{"formula": "Ge2Sc2Te5", "sg": "P-3m1", "case": "Hg substituting for Sc, 1 in 8", "xc": "LDA", "remark": "doubtful: it includes the strain energy of another functional's geometry", "substitution energy E_sub [eV]": 3.1}